NbSi (Pnma) / HSE06 / density of states within about 0.2 eV of the Fermi energy: 0.441 states/eV per atom
PdAl4Si (R-3m) / OFR2 / density of states within about 0.2 eV of the Fermi energy: 0.313 states/eV per atom